DFT results

Heusler TiAlRu₂ by r2SCAN meta-GGA => average volume per atom 14 Å3/atom
trigonal Zn₂SSe (P3m1, #156) by Stillinger-Weber (force field) => average volume per atom 21 Å3/atom
Cu2GaAlO4 (Pc) by SevenNet-0 (machine-learned potential) => lowest ω_opt(Γ) (< 0 if imaginary) 33.16 cm-1
monoclinic Sn₂Ge₃Si₇ (Cm, #8), +1.5% axial strain in the [001] direction by r2SCAN meta-GGA => average volume per atom 23 Å3/atom
Y3TaO7 (Cmcm), at 8 GPa by GGA-PBEsol (remark: doubtful) => average electron effective mass 0.92 m0
trigonal In₄Al₂P₃Sb₃ (P3m1, #156), +2.25% axial strain in the [0001] direction by GGA-PBEsol => average volume per atom 28 Å3/atom
Zr2Al3C4 (P63/mmc) by DFT-LDA => DOS within ~0.4 eV of E_F 0.113 states/eV per atom
rhombohedral LiNbO₃ (R3c, #161), pressurized to 1.5 GPa by GGA-PBE => calculated band gap E_g 3.4 eV; vs expt.: LiNbO3 (R3c) at ambient pressure: optical gap = 3.7 eV (298 K)
monoclinic IrNi₃Si₄ (Pm, #6) by GGA-PBE => crystallographic density D_x 7.737 g/cc, average nearest-neighbor distance ⟨d_NN⟩ 2.324 Å, lattice parameter a 5.245 Å, b lattice parameter 3.379 Å, lattice parameter c 5.822 Å, angle β between the conventional lattice vectors a and c 90.02 °
orthorhombic TiVO₄ (Cmmm, #65) by GGA-PBE (remark: doubtful: the average over energy may be far from the value at the Fermi level itself, and can even change the other way) => DOS within ~0.2 eV of E_F 0.488 states/eV per atom
orthorhombic Cu (Cmcm, #63) by AM05 => DOS within ~0.2 eV of E_F 0.281 states/eV per atom, Fermi velocity averaged over the Fermi surface 9.917 10⁵ m/s
monoclinic Ni₄AgCuBi₂ (Pm, #6) by GGA-PBE => enthalpy of formation 0.2 eV/atom
rhombohedral Y₂ScAlN₄ (R3m, #160) by GGA-PBEsol => B_0 192 GPa
L10-ordered FePt, -0.5% (001) biaxial strain by SevenNet-0 (machine-learned potential) => lowest ω_opt(Γ) (< 0 if imaginary) 96.94 cm-1
VW2NbS8 (Pmm2), +0.75% biaxial strain in the (010) plane by PBE+D3(BJ) => longest V bond length in the first coordination shell 2.388 Å, strain along the (010) plane normal -0.198 %
monoclinic Zr₃Mn₈Al (Cm, #8) by GGA-PBE => enthalpy of formation -0.2 eV/atom